{"compound": "Cl_O in the TiN(001)–m-HfO2(010)–TiN(001) capacitor stack with 7.5 surplus O per nm²", "system": "in monoclinic HfO2, 9.6 Å from the outermost electrode layer at interface 1, site with 3 Hf nearest neighbours, areal density 9.4×10¹³ cm⁻²", "method": "hybrid DFT (HSE06)", "remark": "one site in one model", "charge state at the electrode's Fermi level [e]": 1, "number of Bader electrons that the electrode gains from the defect": 0.37, "length of the Cl atom's shortest bond, to Hf [Å]": 2.39, "Bader charge of the Cl atom [e]": -0.69}